{"compound": "Y2TeSeF2", "space_group": "C2/m", "system": "-0.5% biaxial strain in the (010) plane", "method": "r²SCAN", "maximum first-shell bond length around yttrium [Å]": 2.998, "lattice strain Δd/d_0 of the (010) planes [%]": 0.383}
{"compound": "orthorhombic LuYO3", "space_group": "Pnma", "system": "biaxially strained by +4.5% in the (001) plane", "method": "r²SCAN", "maximum first-shell bond length around yttrium [Å]": 2.559, "lattice strain Δd/d_0 of the (001) planes [%]": -3.672}
{"compound": "monoclinic InY5N6", "space_group": "P2/m", "system": "biaxially strained by +1.6% in the (010) plane", "method": "HSE", "maximum first-shell bond length around yttrium [Å]": 2.493, "lattice strain Δd/d_0 of the (010) planes [%]": -0.795}
{"compound": "LaLuY2O6", "space_group": "Pm", "system": "+1% uniaxial strain along [100]", "method": "r²SCAN", "maximum first-shell bond length around yttrium [Å]": 2.559, "mean lateral strain ε_lat [%]": -0.252}
{"compound": "orthorhombic CuIr2Y2", "space_group": "Immm", "system": "uniaxial strain ∥ [010]: -1.5%", "method": "r²SCAN", "maximum first-shell bond length around yttrium [Å]": 3.581, "mean lateral strain ε_lat [%]": 0.575}
{"compound": "monoclinic YClBr2", "space_group": "C2/m", "system": "biaxially strained by +1.5% in the (001) plane", "method": "HSE06+D3", "maximum first-shell bond length around yttrium [Å]": 2.804, "lattice strain Δd/d_0 of the (001) planes [%]": -0.588}
{"compound": "orthorhombic YGe3", "space_group": "Cmcm", "system": "uniaxial strain ∥ [010]: +1%", "method": "r²SCAN", "maximum first-shell bond length around yttrium [Å]": 3.283, "mean lateral strain ε_lat [%]": -0.211}